Calculated properties

Ca2ReNi2 (space group C2/m), on the lattice of Ca2MnNi2 by DFT (PBEsol) -> density of states N(E) averaged over approximately EF ± 0.4 eV 0.919 states/eV per atom, highest zone-center phonon frequency of the computed cell 248.7 cm⁻¹
Ti3Al3Si2C4 (space group P-3m1, #164) by AM05 -> density of states N(E) averaged over approximately EF ± 0.4 eV 0.274 states/eV per atom
VS2 (space group Pa-3, #205) by DFT (PBEsol) -> density of states N(E) averaged over approximately EF ± 0.4 eV 0.939 states/eV per atom, spin polarization near the Fermi level 53.60 %, maximum spin magnetic moment on a single atom 1.376 μB
Cu4Ni2Sn3Sb3 (space group R32) by TPSS -> density of states N(E) averaged over approximately EF ± 0.4 eV 0.405 states/eV per atom